First-principles data

compound, symmetry, functional, bulk modulus [GPa]
AgTa2, P-3m1, DFT (PBEsol), 178
PdSr, Cmcm, PET-OMAD-S (machine-learned potential), 42